Simulation summary

Q: What does r2SCAN+rVV10 give for a Ti atom (in C6H18N3Ti; bonded to 3 N, and to O of the surface) of the adsorbed product of the step O-H* + Ti(NMe2)4 → O-Ti(NMe2)3* + HNMe2 on Ge(100)-(2×1) with one OH and one H coadsorbed on each dimer in a non-alternating arrangement along the row (θ = 0.78 nm⁻²) (remark: the product may have lower forms)?
A: The shortest Ti–N bond is 1.89 Å, the maximum Ti–N bond length is 1.96 Å, the Ti–O bond length to the surface is 1.82 Å and the height relative to the topmost heavy atom of the surface before adsorption is 1.7 Å.

Q: What does r2SCAN+rVV10 give for a surface Ti atom (bonded to 5 N, and to C of the adsorbate; 0.2 Å above the adsorbate-free surface's top heavy atom) beside the adsorbed product of the step AlMe2Cl → AlMeCl* + Me* on bare (100) face of TiN (θ = 0.86 nm⁻²) (remark: the program warned about the relaxation's electronic state; the product may have lower forms)?
A: The shortest Ti–N bond is 2.10 Å, the maximum Ti–N bond length is 2.31 Å and the d(Ti–C_ads) is 2.14 Å.